DFT results

Calculations on CaMgHg₂As₂ (space group No. 1) with r²SCAN (remark: doubtful: the cell and its end members may not have kept one structure) yield an alloy formation enthalpy from the C2/m parent compounds CaHgAs and MgHgAs of 87.36 meV atom⁻¹.